1. LiGaSe2 (Pna21), (100) surface: r²SCAN E_surf 0.44 J/m2